Kr [Im-3m], at a pressure of 1 GPa by HSE06+D3 → calculated smallest direct gap 8.745 eV; vs experiment: Kr (solid, Fm-3m) at ambient pressure: band gap = 11.6 eV (single crystal)
Fe3Ga [Pm-3n] by PBEsol+SOC → calculated VBM–CBM gap 0.0 eV
C4H6O [C2/c] by HSE06+D3(BJ) → calculated smallest direct gap 5.240 eV
CrRh5 [P4/mmm] by PET-OMat-S (machine-learned potential) → elastic tensor component C44 166.2 GPa, isotropic Poisson ratio (VRH) 0.251, polycrystalline longitudinal sound velocity 6.096 km/s, isotropic aggregate VS 3.515 km/s, elastic-constant Debye temperature TD 486.1 K
SiSn [P3m1], (0001) biaxial strain, ε = -0.75% by B1WC → calculated smallest direct gap 1.309 eV
CaPt4In2Sn [R-3m] by DFT (r2SCAN) (remark: doubtful: it relaxed to a cell whose proportions differ from the given one's by over 8%) → bulk modulus K 76 GPa
W2Co4CuNi [P4/nmm], at the lattice parameters of W2Rh4CuNi by DFT (r2SCAN) → electronic DOS in a window of about ±0.4 eV centered on the Fermi energy 1.046 states/eV per atom, spin polarization ratio near the Fermi energy -26.34 %, max. atomic spin moment ms 1.721 Bohr magnetons
AgNi2InSb [P3m1] by PBEsol+DMFT → largest lasting magnetic moment of any d shell in the paramagnetic regime 0.050 Bohr magnetons, max. d-shell μ_inst 0.951 Bohr magnetons, QP mass enhancement 1.233
MoW6Al [P4/mmm] by MACE-MPA-0 (machine-learned potential) → cell volume per atom 16 A^3/atom
Ti2SiWC4 [P3m1] by MACE-MPA-0 (machine-learned potential) → polycrystalline shear modulus in the Voigt-Reuss-Hill approximation 65.33 GPa, Young's modulus (Voigt–Reuss–Hill average) 174.7 GPa, elastic tensor component C11 275.3 GPa, elastic tensor component C12 137.8 GPa, elastic tensor component C13 124.8 GPa, elastic tensor component C33 285.6 GPa
Li2NiBr5 [Cm], (010) biaxial strain, ε = -0.8% by hybrid DFT (HSE06) → calculated VBM–CBM gap 1.0 eV
LiZrPtIn [P4/nmm] by vdW-DF → electronic DOS in a window of about ±0.2 eV centered on the Fermi energy 0.220 states/eV per atom
C6HBr2N3O6 [C2], at a pressure of 1.5 GPa by evGW0@PBEsol → calculated smallest direct gap 5.078 eV
Ag2SnS2Te [Cmc21], +0.5% uniaxial strain along [100] by hybrid DFT (HSE06) → calculated VBM–CBM gap 1.2 eV
InAl3P3As [P3m1], at the lattice parameters of GaAl3P3As by GFN1-xTB (tight binding) → bulk modulus K 82 GPa
Mg2Cu2PAs [P-6m2] by DFT (r2SCAN) → cell volume per atom 16 A^3/atom